Formula & Space group & Functional & Remark & Calculated energy band gap [eV] \\
\hline
copper iron aluminum sulfide (CuFeAlS4) & P4122, No. 91 & HSE06 & - & 0.19 \\
Na3NpTi2Te6 & C2/m & HSE06 & - & 0.67 \\
thallium calcium zinc bromide (TlCaZnBr5) & C2/c, No. 15 & r2SCAN+rVV10 & - & 4.27 \\
hafnium titanium selenide (HfTi2Se4) & C2/m, No. 12 & HSE06 & - & 0.19 \\
Hf3GeO8 & I-42m & HSE06 & - & 6.38 \\
AgAl2O2(PO4) & C2/c, No. 15 & HSE06 & - & 4.65 \\
Cd(NO3)(OH) & P21/c, No. 14 & HSE06 & - & 5.12 \\
gallium niobium oxide (GaNb3O9) & Pmc21, No. 26 & HSE06 & - & 4.05 \\
cobalt tin antimonide (CoSnSb) & Pmn21, No. 31 & HSE06 & - & 0.00 \\
SrIr2Ga2 intermetallic & P4/nmm, No. 129 & r2SCAN & - & 0.00 \\
KAmPo2 & R-3m, No. 166 & r2SCAN+rVV10 & - & 0.00 \\
Ba2CrO3Cl & P4/nmm, No. 129 & HSE06 & - & 3.36 \\
palladium chromium sulfide (PdCr6S8) & R-3, No. 148 & HSE06 & - & 0.55 \\
C2H4N4O & P21/c & HSE06 & - & 5.39 \\
cesium terbium sulfide (CsTb5S8) & C2/m, No. 12 & r2SCAN+rVV10 & 4f levels left out & 2.44 \\
thallium bismuth fluoride (TlBi4F13) & I-4, No. 82 & HSE06 & - & 5.54 \\
bismuth aluminum molybdenum oxide (Bi3AlMo2O12) & C2/c, No. 15 & HSE06 & - & 3.79 \\
K2CdNiF6 & Fm-3m & HSE06 & - & 5.31 \\
yttrium rhenium oxide (Y3ReO7) & C2221, No. 20 & HSE06 & - & 1.84 \\
protactinium tetraiodide (PaI4) & C2/c, No. 15 & HSE06 & - & 2.86 \\
lanthanum iridium oxide (La4Ir6O19) & I23, No. 197 & r2SCAN & - & 0.15 \\
Fe6CoIr intermetallic & Cmmm, No. 65 & r2SCAN & - & 0.00 \\
francium radium zinc fluoride (Fr2RaZn3F12) & R-3m, No. 166 & HSE06 & - & 0.00 \\
SrZnBe2F8 & C2/m & HSE06 & - & 8.50 \\